First-principles data

Within r2SCAN meta-GGA, F$_{\mathrm{C}}$–Mg$_{\mathrm{Si}}$ in 4H-SiC (space group P6$_3$mc, hexagonal) (4H polytype, charge -1, on the C site with 4 Si at 1.89 Å and the Si site with 4 C at 1.89 to 1.90 Å, atom: Mg with 1 F at 1.90 Å and 3 C at 2.06 Å, part of the defect) is found to have a ground-state Bader charge of Mg of 1.58 e.